According to LAK on r2SCAN geometries, an In atom (neighbours O at 2.10, 2.14, 2.27 and 2.44 Å; H at 1.78 Å; nearest metal Ga at 3.27 Å; 1.78 Å from the defect) at an O vacancy holding one H (charge -1; as H on metal; the missing O was bonded to 3 In; nearest metals In at 2.0 Å, In at 2.6 Å, In at 2.9 Å, Zn at 3.1 Å and In at 3.6 Å) in InGaZnO4 in a low-density amorphous state at 4.75 g/cm³ (remark: such values missed their lab check, which had only other elements; a learned potential made the glass; metals trap two of the electrons, and in HSE06 such forms are almost never as stable as charge +1; the sign means little, as η is near 1) has a ¹¹⁵In quadrupole coupling C_Q (eQV_zz/h) of -318 MHz and an EFG tensor asymmetry of 1.